hexagonal La2O3, zirconium–yttrium complex (Zr_La–Y_La), charge 0, spin 1/2, about Cs symmetry, nucleus: La with 7 O at 2.37 to 2.97 Å, 3.62 Å from the atom with the most spin, mean of 2 alike by r²SCAN on HSE06 geometries (remark: this charge is never the stable one) => net spin on the atom (in its Voronoi cell) 0.062 electrons
zinc-blende GaP (space group F-43m), O on P's site next to Zn on Ga's site, charge -1, spin 1/2, about Cs symmetry, nucleus: Ga with 4 P at 2.36 to 2.37 Å, 3.94 Å from the atom with the most spin by PBEsol on HSE06 geometries (remark: this charge is never the stable one) => net spin on the atom (in its Voronoi cell) 0.021 electrons